Computed values

Crystal; Symmetry; System; Functional; Remark; Result
reaction CoCp(CO)2(g) + 3 SiH2Cl2(g) → CoSi2(s) + SiCl2(g) + 5/2 C2H2(g) + 2 CO(g) + H2(g) + 4 HCl(g); -; -; optB88-vdW//rev-vdW-DF2; this method missed its lab check, putting depositions too far uphill; "electronic reaction energy 9.99 eV; reaction free energy with each gas at 1 bar (200 °C) 5.13 eV; reaction free energy with each gas at 1 bar (300 °C) 4.22 eV; reaction free energy with each gas at 1 bar (400 °C) 3.31 eV"
HfSiO4 (amorphous); -; one He atom, at one cell's lowest site, centred 3.36 Å from the nearest atom of the undisturbed glass, closest contact He to O 3.36 Å, at rest; r2SCAN+rVV10; a learned potential made the glass; "Bader charge of He -0.01 e; largest displacement of an atom of the glass 0.02 Å; strain energy of the glass 0.00 eV"
In-Ga-O in the amorphous phase (In:Ga at. ratio 2:1); -; "Ga atom (bonded to 4 O; 3.62 Å from the defect) at an O vacancy (charge 0; the missing O was bonded to 1 In and 2 Ga; nearest metals In at 1.7 Å, Ga at 1.8 Å, Ga at 2.5 Å, Ga at 3.3 Å and In at 3.4 Å)"; LAK on r2SCAN geometries; "such values missed their lab check; a learned potential made the glass; includes a lasting rearrangement of the glass"; quadrupole coupling C_Q of ⁷¹Ga 18.4 MHz
GaN; P63mc; Sb_N at the (0001) I2 stacking fault, charge 0; PBEsol on r2SCAN geometries; not checked against measurements; segregation energy (on the site nearest the fault plane, negative if bound) -0.108 eV
amorphous In-Ga-Zn-O (In:Ga:Zn = 1:1:2); -; "H atom (of a hydroxyl; nearest O at 0.979 and 1.78 Å; its O has Zn at 1.96 Å (which has 4 O), In at 2.13 Å (5 O)) at interstitial H (charge +1; as a hydroxyl; nearest metals Zn at 2.3 Å, In at 2.5 Å, Zn at 2.6 Å, In at 2.7 Å and Zn at 3.2 Å)"; HSE06 on r2SCAN geometries; "such values missed their lab check, which had only other elements; a learned potential made the glass"; "quadrupole coupling C_Q of ²H 0.248 MHz; field-gradient asymmetry η 0.10"
fluorite CaF2; -; Li incorporated on the Ca sublattice; DD-RSH-CAM; this method missed its lab check on levels; emission width at 300 K (electron capture at charge 0) 1.20 eV
low-density a-InGaZnO4 (ρ = 4.75 g/cm³); -; O atom (bonded to 1 In and 2 Zn at 1.84 to 2.07 Å), defect-free, quenched sample 3; HSE06 on r2SCAN geometries; "such values missed their lab check; a learned potential made the glass"; quadrupole coupling C_Q of ¹⁷O 4.87 MHz
bulk GaAs (F-43m) in which Sn substitutes for 6.25% of the Ga (N_Sn = 1.4×10²¹ cm⁻³); -; periodic array of neutral dopants, at the undoped r2SCAN lattice, no spin-orbit coupling; TASK on r2SCAN geometries; not checked against measurements; "energy of the conduction valley at L relative to the band edge (undoped host) 0.340 eV; change on doping in the energy of the conduction valley at L relative to the band edge 0.015 eV"